DFT results

aqueous [TiO(C4H6O5)(H2O)4]²⁺, distorted octahedral, singlet, ligand bound by 1 carboxyl O, protonated at alcohol O and carboxyl O ×2; ligand, in any protonation state: L-malate by B3LYP-D4/C-PCM with no outer waters -> O-H bond distance (most positive H) 0.973 Å, zero-point vibrational energy 563.8 kJ mol⁻¹, co-ordination number of the titanium centre 6
[La(C2HO4)(H2O)7]²⁺ complex in water, capped square antiprismatic, singlet, ligand bound by 2 carboxyl O, protonated at carboxyl O; ligand, in any protonation state: oxalate by B3LYP-D4/C-PCM with no outer waters -> O-H bond distance (most positive H) 0.983 Å, zero-point vibrational energy 531.2 kJ mol⁻¹, co-ordination number of the lanthanum centre 9
aqueous [Pd(C2H6NO)(H2O)2]⁺, square planar, singlet, ligand bound by 1 alcohol O and 1 amine N; ligand, in any protonation state: ethanolamine by B3LYP-D4/C-PCM with no outer waters -> O-H bond distance (most positive H) 0.973 Å, zero-point vibrational energy 368.7 kJ mol⁻¹, co-ordination number of the palladium centre 4
aqueous [Mn(CH2N5)2(H2O)4], octahedral, sextet, ligand bound by 2 ring N; ligand, in any protonation state: 5-aminotetrazolate by B3LYP-D4/C-PCM with no outer waters -> O-H bond distance (most positive H) 0.971 Å, zero-point vibrational energy 535.9 kJ mol⁻¹, co-ordination number of the manganese centre 6
aqueous [WOCl2(OH)2(H2O)]⁻, distorted octahedral, doublet by B3LYP-D4/C-PCM with no outer waters -> O-H bond distance (most positive H) 0.972 Å, zero-point vibrational energy 146.8 kJ mol⁻¹, co-ordination number of the tungsten centre 6